Computed values

crystal & system & method & remark & result \\
\hline
the gas-phase reaction SiH2Br2 + NH3 → SiHBr2(NH2) + H2 & - & transition-state theory on CCSD(T)//PBE0-D3(BJ) & not checked against measurements; the barrier from the reactants' complex may be much higher & log10 of the pseudo-first-order rate coefficient (s⁻¹) at 200 °C under 100 Pa of the co-reactant -14.3; log10 of the pseudo-first-order rate coefficient (s⁻¹) at 300 °C under 100 Pa of the co-reactant -11.3; log10 of the pseudo-first-order rate coefficient (s⁻¹) at 400 °C under 100 Pa of the co-reactant -9.2 \\
gas-phase reaction MoCp2H2 + H2 → MoCpH3 + CpH & - & transition-state theory on r2SCAN-D4//PBE0-D3(BJ) & not checked against measurements; the saddle lies below the separated products; a ground state's spin is unsure; the products need a change of spin; oxidative addition wasn't searched & log10 of the pseudo-first-order rate coefficient (s⁻¹) at 200 °C under 100 Pa of the co-reactant -22.5; log10 of the pseudo-first-order rate coefficient (s⁻¹) at 300 °C under 100 Pa of the co-reactant -16.5; log10 of the pseudo-first-order rate coefficient (s⁻¹) at 400 °C under 100 Pa of the co-reactant -12.2 \\
gas-phase reaction Ti(NEt2)4 + H2O → Ti(NEt2)3(OH) + HNEt2 & - & transition-state theory on ωB97M(2)//PBE0-D3(BJ) & not checked against measurements; the barrier from the reactants' complex may be much higher & log10 of the pseudo-first-order rate coefficient (s⁻¹) at 200 °C under 100 Pa of the co-reactant 0.3; log10 of the pseudo-first-order rate coefficient (s⁻¹) at 300 °C under 100 Pa of the co-reactant 0.5; log10 of the pseudo-first-order rate coefficient (s⁻¹) at 400 °C under 100 Pa of the co-reactant 0.6 \\
gas-phase reaction Ge(NEtMe)4 + HF → GeF(NEtMe)3 + HNEtMe & - & transition-state theory on ωB97M(2)//PBE0-D3(BJ) & not checked against measurements; the reactants first form a complex; the barrier from the reactants' complex may be much higher & log10 of the pseudo-first-order rate coefficient (s⁻¹) at 200 °C under 100 Pa of the co-reactant 2.6; log10 of the pseudo-first-order rate coefficient (s⁻¹) at 300 °C under 100 Pa of the co-reactant 2.6; log10 of the pseudo-first-order rate coefficient (s⁻¹) at 400 °C under 100 Pa of the co-reactant 2.6 \\
the gas-phase reaction WCl6 + SiH4 → WHCl5 + SiH3Cl & - & transition-state theory on ωB97M-V & not checked against measurements & log10 of the pseudo-first-order rate coefficient (s⁻¹) at 200 °C under 100 Pa of the co-reactant -5.6; log10 of the pseudo-first-order rate coefficient (s⁻¹) at 300 °C under 100 Pa of the co-reactant -3.9; log10 of the pseudo-first-order rate coefficient (s⁻¹) at 400 °C under 100 Pa of the co-reactant -2.7 \\
gas-phase reaction SiMe3(NMe2) + NH3 → SiMe2(NH2)(NMe2) + CH4 & - & transition-state theory on r2SCAN-D4//PBE0-D3(BJ) & not checked against measurements; the barrier from the reactants' complex may be much higher & log10 of the pseudo-first-order rate coefficient (s⁻¹) at 200 °C under 100 Pa of the co-reactant -20.2; log10 of the pseudo-first-order rate coefficient (s⁻¹) at 300 °C under 100 Pa of the co-reactant -16.3; log10 of the pseudo-first-order rate coefficient (s⁻¹) at 400 °C under 100 Pa of the co-reactant -13.6 \\
gas-phase reaction Rh(Me-amd)(cod) + NH3 → Rh(NH2)(cod) + HMe-amd & Me-amd: N,N'-dimethylacetamidinato, cod: 1,5-cyclooctadiene & transition-state theory on CCSD(T)//PBE0-D3(BJ) & not checked against measurements; the saddle lies below the separated products; the reactants first form a complex; the barrier from the reactants' complex may be much higher & log10 of the pseudo-first-order rate coefficient (s⁻¹) at 200 °C under 100 Pa of the co-reactant -7.2; log10 of the pseudo-first-order rate coefficient (s⁻¹) at 300 °C under 100 Pa of the co-reactant -4.3; log10 of the pseudo-first-order rate coefficient (s⁻¹) at 400 °C under 100 Pa of the co-reactant -2.3 \\
the gas-phase reaction B(OEt)3 + HF → BF(OEt)2 + EtOH & - & transition-state theory on ωB97M(2)//PBE0-D3(BJ) & not checked against measurements; the barrier from the reactants' complex may be much higher & log10 of the pseudo-first-order rate coefficient (s⁻¹) at 200 °C under 100 Pa of the co-reactant -5.3; log10 of the pseudo-first-order rate coefficient (s⁻¹) at 300 °C under 100 Pa of the co-reactant -3.9; log10 of the pseudo-first-order rate coefficient (s⁻¹) at 400 °C under 100 Pa of the co-reactant -2.9 \\
gas-phase reaction SbEt3 + H2O → SbEt2(OH) + C2H6 & - & transition-state theory on r2SCAN-D4//PBE0-D3(BJ) & not checked against measurements; the barrier from the reactants' complex may be much higher & log10 of the pseudo-first-order rate coefficient (s⁻¹) at 200 °C under 100 Pa of the co-reactant -15.3; log10 of the pseudo-first-order rate coefficient (s⁻¹) at 300 °C under 100 Pa of the co-reactant -12.2; log10 of the pseudo-first-order rate coefficient (s⁻¹) at 400 °C under 100 Pa of the co-reactant -9.9 \\
gas-phase reaction TaBr5 + H2O → TaBr4(OH) + HBr & - & transition-state theory on PBE0-D3(BJ) & not checked against measurements; the barrier from the reactants' complex may be much higher & log10 of the pseudo-first-order rate coefficient (s⁻¹) at 200 °C under 100 Pa of the co-reactant 1.3; log10 of the pseudo-first-order rate coefficient (s⁻¹) at 300 °C under 100 Pa of the co-reactant 1.6; log10 of the pseudo-first-order rate coefficient (s⁻¹) at 400 °C under 100 Pa of the co-reactant 1.8 \\
gas-phase reaction SiH3(NiPr2) + HF → SiH2F(NiPr2) + H2 & - & transition-state theory on PBE0-D3(BJ) & not checked against measurements; the barrier from the reactants' complex may be much higher & log10 of the pseudo-first-order rate coefficient (s⁻¹) at 200 °C under 100 Pa of the co-reactant -8.5; log10 of the pseudo-first-order rate coefficient (s⁻¹) at 300 °C under 100 Pa of the co-reactant -6.6; log10 of the pseudo-first-order rate coefficient (s⁻¹) at 400 °C under 100 Pa of the co-reactant -5.3 \\
the gas-phase reaction AsH2(tBu) + HF → AsH2F + isobutane & - & transition-state theory on PBE0-D3(BJ) & not checked against measurements; the barrier from the reactants' complex may be much higher & log10 of the pseudo-first-order rate coefficient (s⁻¹) at 200 °C under 100 Pa of the co-reactant -21.1; log10 of the pseudo-first-order rate coefficient (s⁻¹) at 300 °C under 100 Pa of the co-reactant -16.9; log10 of the pseudo-first-order rate coefficient (s⁻¹) at 400 °C under 100 Pa of the co-reactant -13.9 \\
gas-phase reaction Bi(OtBu)3 + NH3 → Bi(NH2)(OtBu)2 + tBuOH & - & transition-state theory on r2SCAN-D4//PBE0-D3(BJ) & not checked against measurements; the barrier from the reactants' complex may be much higher & log10 of the pseudo-first-order rate coefficient (s⁻¹) at 200 °C under 100 Pa of the co-reactant -4.4; log10 of the pseudo-first-order rate coefficient (s⁻¹) at 300 °C under 100 Pa of the co-reactant -3.4; log10 of the pseudo-first-order rate coefficient (s⁻¹) at 400 °C under 100 Pa of the co-reactant -2.6 \\
gas-phase reaction Ir(EtCp)(CO)2 + NH3 → Ir(NH2)(CO)2 + EtCpH & - & transition-state theory on CCSD(T)//PBE0-D3(BJ) & not checked against measurements; the saddle lies below the separated products; the barrier from the reactants' complex may be much higher & log10 of the pseudo-first-order rate coefficient (s⁻¹) at 200 °C under 100 Pa of the co-reactant -11.4; log10 of the pseudo-first-order rate coefficient (s⁻¹) at 300 °C under 100 Pa of the co-reactant -9.1; log10 of the pseudo-first-order rate coefficient (s⁻¹) at 400 °C under 100 Pa of the co-reactant -7.5 \\
gas-phase reaction AlH3(NMe3) + NH3 → AlH2(NH2)(NMe3) + H2 & - & transition-state theory on r2SCAN-D4//PBE0-D3(BJ) & not checked against measurements; the barrier from the reactants' complex may be much higher & log10 of the pseudo-first-order rate coefficient (s⁻¹) at 200 °C under 100 Pa of the co-reactant -3.4; log10 of the pseudo-first-order rate coefficient (s⁻¹) at 300 °C under 100 Pa of the co-reactant -2.3; log10 of the pseudo-first-order rate coefficient (s⁻¹) at 400 °C under 100 Pa of the co-reactant -1.5 \\
the gas-phase reaction TaH5 + NH3 → TaH4(NH2) + H2 & - & transition-state theory on PBE0-D3(BJ)//ωB97M-V & not checked against measurements; the reactants first form a complex; the barrier from the reactants' complex may be much higher & log10 of the pseudo-first-order rate coefficient (s⁻¹) at 400 °C under 100 Pa of the co-reactant 6.5 \\